Simulation summary

At the DFT-PBEsol level, the (11-20) surface of TlGeSbBr6 in P312 (3.6 Å film) shows an electron affinity χ of 4.22 eV.
At the DFT-PBEsol level, Mg3Au2Zn in P4/mmm shows a min. optical phonon freq. at Γ (imag. as negative) of 60.79 cm-1.
At the r2SCAN+D4 level, a neutral O vacancy (site 2 of 2) in CuP2O4H4 in P21/c (44-atom cell) shows a total magnetic moment per cell of 4 Bohr magnetons and a maximum local spin moment of 0.730 Bohr magnetons.
According to DFT-r2SCAN, gallium replacing boron (Ga$_\text{B}$) in a sheet of BSe (site fraction 1/32) has a lattice parameter a of 3.278 Å, a z$_{max}$ − z$_{min}$ of the atomic positions of 3.779 Å, a mean dopant–nearest-neighbour distance of 1.993 Å and a relative change in area per atom of 1.023 %.
At the DFT-PBEsol level, aluminum replacing gallium (Al$_\text{Ga}$) in GaRu$_2$W in P4/mmm, #123 (site fraction 1/8) shows a density of electronic states g(E) within roughly 0.4 eV on either side of the Fermi level of 0.597 states/eV per atom.
At the BLYP level, I substituting for Te in MgCu2SnTe4 in P-42m (1 in 16) (remark: doubtful: it includes the strain energy of another functional's geometry) shows a substitution energy E$_{sub}$ of -0.06 eV.
At the HISS+SOC level, the (010) surface of GaNbO4 in P2/c (16.7 Å film) shows an E$_{vac}$ − E$_{VBM}$ of 9.23 eV.
According to r2SCAN+rVV10, the (11-20) surface of MgLaPd2 in R-3m (9.0 Å film) has a density of electronic states g(E) within roughly 0.2 eV on either side of the Fermi level of 0.564 states/eV per atom.
According to PET-OMAD-S+D3(BJ) (machine-learned potential), chlorine replacing sulfur (Cl$_\text{S}$) (site 7 of 7) in W$_4$S$_7$Te in Pm, #6 (site fraction 1/28) has a substitution energy E$_{sub}$ of 0.85 eV.
At the PBEsol+D3 level, a nanosheet of SrO$_4$Cl$_2$ in Ccce, #68 (1 ML) shows an electron affinity χ of 2.25 eV.
According to DFT-HSE06, neutral phosphorus on the arsenic site (P$_\text{As}$) (site 2 of 3) in Nb$_3$As$_2$P in Imm2, #44 (supercell size: 36 atoms, reference: pure elements) (remark: doubtful: it includes the strain energy of another functional's geometry) has a ΔE$_f$ of -0.46 eV.
According to DFT-r2SCAN, the (100) surface of Pb2SeTe in I41/amd (9.4 Å film) has an E$_{vac}$ − E$_{VBM}$ of 4.55 eV.
At the DFT-r2SCAN level, Re substituting for Mg in rock-salt MgSe in Fm-3m (1 in 16) shows a lattice parameter a of 5.442 Å, an avg. dopant–NN distance (6 neighbors) of 2.619 Å and a lattice volume change on a per-atom basis of -1.177 %.
At the DFT-PBEsol level, Ga$_2$MgTe$_4$ in I$\bar{4}$2m, #121 shows an E$_f$ of -0.42 eV/atom.
According to PET-MAD-S 1.6 (machine-learned potential), Cd5STeSe3 in Cm has an isotropic shear modulus μ (Hill approximation) of 28.39 GPa, an E$_{VRH}$ of 73.18 GPa, a highest Gamma-point phonon wavenumber of the calculated cell of 215.7 cm-1, a Poisson's ratio from the Hill-averaged bulk and shear moduli of 0.289, an isotropic aggregate V$_P$ of 3.758 km/s and an aggregate shear-wave velocity V$_S$ of 2.047 km/s.
According to r2SCAN+SOC, a neutral Te-on-P antisite in La6GeP2Te3 in P-1 (36-atom cell) (remark: doubtful: the average over energy may be far from the value at the Fermi level itself, and can even change the other way) has a density of electronic states g(E) within roughly 0.4 eV on either side of the Fermi level of 0.383 states/eV per atom.
According to DFT (LDA), Zr substituting for Ti (site 1 of 3) in HfTi5N5 in C2/m (20% Zr) has a density of electronic states g(E) within roughly 0.4 eV on either side of the Fermi level of 0.440 states/eV per atom.
According to DD-RSH-CAM, indium replacing aluminum (In$_\text{Al}$) in Ca$_3$Al$_3$Si$_2$NbO$_{14}$ in P321, #150 (site fraction 1/6) has a theoretical maximum gap around the Fermi energy of 7.585 eV and a theoretical HOMO-LUMO gap of 7.585 eV.
According to DFT-r2SCAN, TiCr2Mn in F-43m has a density of electronic states g(E) within roughly 0.4 eV on either side of the Fermi level of 0.730 states/eV per atom.
At the DFT-PBEsol level, VTiMnS$_4$ in Cm, #8 shows a density of electronic states g(E) within roughly 0.2 eV on either side of the Fermi level of 0.523 states/eV per atom, a spin polarization around the Fermi energy of -9.07 % and a maximum local spin moment of 1.220 Bohr magnetons.
At the DFT-HSE06 level, the Mo$_3$V$_2$Nb$_4$(0001) surface in P$\bar{3}$m1, #164 (16.3 Å slab) shows a density of electronic states g(E) within roughly 0.2 eV on either side of the Fermi level of 0.720 states/eV per atom.
According to DFT-PBEsol, vanadium replacing tantalum (13-fold site) in a sheet of Ta$_2$S (x_V = 12.5%) (remark: doubtful) has a work function Φ of 4.11 eV.
According to optB88-vdW, tungsten replacing ruthenium (W$_\text{Ru}$) in RuB$_2$ in Pmmn, #59 (site fraction 1/8) has a density of electronic states g(E) within roughly 0.4 eV on either side of the Fermi level of 0.208 states/eV per atom.
According to DFT-HSE06, the SnZnRhIr(1 1 0) surface in F$\bar{4}$3m, #216 (6.6 Å slab) has a density of electronic states g(E) within roughly 0.2 eV on either side of the Fermi level of 0.408 states/eV per atom.